Computed values

| Crystal | Space group | Functional | Result |
|---|---|---|---|
| LaMnFeP2 | I-4m2 | r2SCAN | band centre from the Fermi level (filled shells, Fe 3d) -2.63 eV; electrons per atom (filled shells, P 3p) 3.9; band centre from the Fermi level (filled shells, P 3p) -3.92 eV |
| RbAgHfTeSeS | P2₁/m, no. 11 | r²SCAN+rVV10 | band centre from the Fermi level (filled shells, S 3p) -4.24 eV |